{"compound": "Mo2Zn2C", "space_group": "P-3m1, trigonal", "method": "r2SCAN+rVV10", "formation energy from the elements [eV atom⁻¹]": -0.02}
{"compound": "TiNb3In10", "space_group": "Amm2, orthorhombic", "method": "r2SCAN", "formation energy from the elements [eV atom⁻¹]": -0.17}
{"compound": "KAlGe2P4", "space_group": "I-4m2, tetragonal", "method": "r2SCAN", "formation energy from the elements [eV atom⁻¹]": -0.27}
{"compound": "ScTi5N3", "space_group": "Pmn21, orthorhombic", "method": "r2SCAN", "formation energy from the elements [eV atom⁻¹]": -1.41}
{"compound": "CdSb2O4", "space_group": "P42/mbc, tetragonal", "method": "r2SCAN", "formation energy from the elements [eV atom⁻¹]": -1.37}
{"compound": "Sr5Bi3", "space_group": "P63/mcm", "method": "r2SCAN+rVV10", "formation energy from the elements [eV atom⁻¹]": -1.10}
{"compound": "Y3MnSi5", "space_group": "P-62m, hexagonal", "method": "r2SCAN", "formation energy from the elements [eV atom⁻¹]": -0.66}
{"compound": "KTl3In4Te8", "space_group": "P422, tetragonal", "method": "r2SCAN+rVV10", "formation energy from the elements [eV atom⁻¹]": -0.58}